Computed values

compound	space group	theory	remark	magnetic moment [μB per atom]
TmTiGe	P4/nmm, No. 129	r2SCAN	4f moments left out	0.17